ordered Na0.5Rb0.5Au (space group Fm-3m, #225) by DFT (PBEsol) => B0 34 GPa
4H-Ge (space group P63/mmc, #194) by DFT (LDA) => B0 68 GPa; vs experimental value: Ge (diamond, Fd-3m): bulk modulus 75 GPa (300 K)
TiTaFe2 (space group Fm-3m, #225) by EAM (force field) => B0 167 GPa
Si3Ge2Sn (space group P3m1) by GFN1-xTB (tight binding) => B0 71 GPa